First-principles data

ordered W₀.₅Mo₀.₅Te₂ in P3̄m1, trigonal, under biaxial strain of +2% in the (0001) plane; rev-vdW-DF2 (remark: doubtful); harmonic mean of the directional hole effective masses 1.294 m_0
ordered AlP₀.₂₅As₀.₅Sb₀.₂₅ in Pmm2, orthorhombic, under biaxial strain of +1% in the (001) plane; r²SCAN; harmonic mean of the directional hole effective masses 0.367 m_0; E(ε) − E(0) 1.636 meV atom⁻¹; average in-plane stress (tensile positive) 1.113 GPa
Sn₂PbBaO₆ in Amm2, orthorhombic; GGA-PBEsol (remark: doubtful); harmonic mean of the directional hole effective masses 1.367 m_0
ordered In₀.₅Ga₀.₅Se in P3m1, trigonal, ε_[112̄0] = -1.5%, uniaxial; rev-vdW-DF2; harmonic mean of the directional hole effective masses 0.130 m_0; E(ε) − E(0) 1.326 meV atom⁻¹; uniaxial normal stress (compression negative) -1.007 GPa
vacancy-ordered double perovskite TiCs₂Cl₆, at 6 GPa; GGA-PBE (remark: doubtful); harmonic mean of the directional hole effective masses 1.464 m_0
ZrSiO4 in I41/amd, +1% biaxial strain in the (100) plane; GGA-PBEsol; harmonic mean of the directional hole effective masses 2.336 m_0; E(ε) − E(0) 3.212 meV atom⁻¹; average in-plane stress (tensile positive) 5.009 GPa
HgZn7S6Se2 in Cm; DFT-LDA; harmonic mean of the directional hole effective masses 0.343 m_0
ordered Sn₀.₅Ge₀.₂₅Si₀.₂₅O₂ in Cmm2, orthorhombic; mBJ; harmonic mean of the directional hole effective masses 1.947 m_0
ScBN₂ in Pmma, orthorhombic; DFT-LDA; harmonic mean of the directional hole effective masses 0.666 m_0
Ti₂PbCaO₆ in P4mm, tetragonal, ε_[110] = -0.75%, uniaxial; GGA-PBE; harmonic mean of the directional hole effective masses 0.538 m_0; E(ε) − E(0) 0.287 meV atom⁻¹; uniaxial normal stress (compression negative) -0.931 GPa
CsMgCl3 in R-3m; DFT-LDA; harmonic mean of the directional hole effective masses 1.415 m_0
ZrNCl in R-3m, -3% biaxial strain in the (0001) plane; rev-vdW-DF2; harmonic mean of the directional hole effective masses 0.793 m_0; E(ε) − E(0) 25.51 meV atom⁻¹; average in-plane stress (tensile positive) -8.096 GPa
α-Sr₃P₂O₈ in R3̄m, rhombohedral, under biaxial strain of +0.8% in the (0001) plane; GGA-PBE; harmonic mean of the directional hole effective masses 2.071 m_0; E(ε) − E(0) 0.848 meV atom⁻¹; average in-plane stress (tensile positive) 1.530 GPa
Hf2Zr4Ni3Pt3Ge6 in P-4m2; r2SCAN+SOC; harmonic mean of the directional hole effective masses 0.482 m_0
ordered Si₀.₅Ge₀.₅ in P2₁/m, monoclinic; GGA-PBE; harmonic mean of the directional hole effective masses 0.131 m_0
MgCdIn4O8 in F-43m, on the lattice of MgCdGa4O8; PBEsol+D3 (remark: doubtful); harmonic mean of the directional hole effective masses 5.629 m_0
Al₂BiLaO₆ in I4̄2m, tetragonal; GGA-PBEsol; harmonic mean of the directional hole effective masses 1.211 m_0
ordered GeTe₀.₅Se₀.₅ in R3m, rhombohedral, under biaxial strain of -1% in the (0001) plane; GGA-PBEsol; harmonic mean of the directional hole effective masses 1.264 m_0; E(ε) − E(0) 1.764 meV atom⁻¹; average in-plane stress (tensile positive) -1.108 GPa
ordered Ge₀.₅Si₀.₅O₂ in Cc, monoclinic, under biaxial strain of +1% in the (100) plane; BLYP (remark: doubtful); harmonic mean of the directional hole effective masses 8.227 m_0
MgCdZn4O6 in Cm, -0.8% uniaxial strain along [010]; mBJ; harmonic mean of the directional hole effective masses 1.171 m_0
WHfO₅ in I4mm, tetragonal; GGA-PBEsol (remark: doubtful); harmonic mean of the directional hole effective masses 1.556 m_0
Mn₂OS in P4̄m2, tetragonal; RPBE (remark: doubtful); harmonic mean of the directional hole effective masses 0.647 m_0
Sr2PbTiO6 in P4mm; GGA-PBE; harmonic mean of the directional hole effective masses 1.477 m_0
TiLaKO₄ in P4/nmm, tetragonal, +1.6% (001) biaxial strain, out-of-plane dimension fixed; DFT-LDA (remark: doubtful); harmonic mean of the directional hole effective masses 5.694 m_0
TiHf₂O₆ in P3̄m1, trigonal; SCAN; harmonic mean of the directional hole effective masses 0.696 m_0
TiO₂ in Fm3̄m, cubic, with the lattice vectors of ZrO₂; r²SCAN; harmonic mean of the directional hole effective masses 0.575 m_0 [expt.: unstrained TiO2 (anatase, I41/amd): hole mass 0.8 m_e (298 K)]
ordered Mg₀.₅Zn₀.₅Se₀.₂₅Te₀.₇₅ in R3m, rhombohedral; vdW-DF-cx; harmonic mean of the directional hole effective masses 0.294 m_0
CdPbF₄ in P4/mmm, tetragonal, [110] axis strained by +3%, remaining dimensions unchanged; GLLB-SC (remark: doubtful); harmonic mean of the directional hole effective masses 2.957 m_0
B6N5P in P-6m2; DFT-LDA; harmonic mean of the directional hole effective masses 0.117 m_0
CaRbBr₂I in Pmma, orthorhombic, ε_[001] = -1.2%, uniaxial; DFT-LDA (remark: doubtful); harmonic mean of the directional hole effective masses 1.079 m_0
AlScLa₂O₆ in P4/mmm, tetragonal, at 4 GPa; r²SCAN; harmonic mean of the directional hole effective masses 0.759 m_0
ScGaAl2N4 in P-42m; GGA-PBEsol; harmonic mean of the directional hole effective masses 2.646 m_0